First-principles data

Within DFT (r2SCAN), SrIr2Ga2 (P4/nmm) is found to have an EFG Vzz (Sr) of -0.26 ×10²¹ V/m², a ηQ(Sr) of 0.00, a magnitude of e²qQ/h at the Sr site of 1.88 MHz and a highest zero-field quadrupole resonance frequency of the Sr nuclei of 0.314 MHz.
Ca2Mg2Cu3 (C2/m, no. 12) was studied in DFT (r2SCAN), where its imaginary part of the interband dielectric function at 0.5 eV equals 114, its imaginary part of the interband dielectric function at 0.75 eV equals 53, its imaginary part of the interband dielectric function at 1 eV equals 29, its imaginary part of the interband dielectric function at 1.25 eV equals 17, its imaginary part of the interband dielectric function at 1.5 eV equals 11 and its imaginary part of the interband dielectric function at 2 eV equals 7.0.
CsRb2Ca2Br7 (I4/mmm, no. 139) was studied in r2SCAN+rVV10, where its E_f equals -2.18 eV atom⁻¹.
KAlGeO4 (P63, no. 173) was studied in DFT (r2SCAN), where its valence-band hole effective mass within the ab plane equals 8.7 mₑ and its hole effective mass along c equals 1.6 mₑ.
Rb2AgInCl6 double perovskite (Fm-3m, no. 225) was studied in r2SCAN+rVV10, where its electron effective mass for density of states calculations equals 0.30 mₑ, its electron effective density of states (Nc) at room temperature equals 4.1e+18 per cm³, its energy separation between the two lowest conduction bands equals 3.39 eV, its valence-band hole effective mass equals 0.79 mₑ, its density of states effective mass of holes equals 5.0 mₑ and its hole effective density of states (Nv) at room temperature equals 2.8e+20 per cm³.
Within hybrid DFT (HSE06), SrFe3(CO3)4 (R3, no. 146) is found to have a calculated lowest direct bandgap of 3.82 eV.
Within r2SCAN + SOC, BaPtO3 (P63cm, no. 185) is found to have a spin-orbit-induced spin splitting in the valence band of 0.00 meV and a spin splitting of the conduction band of 0.00 meV.
Within DFT (r2SCAN), CsBaNpO4 (I4mm) is found to have a hole effective density of states (Nv) at room temperature of 1.3e+20 per cm³, an energy separation to the next valence band of the same spin of 0.65 eV and an energy separation between the spin-up and spin-down valence-band maxima of 2.01 eV.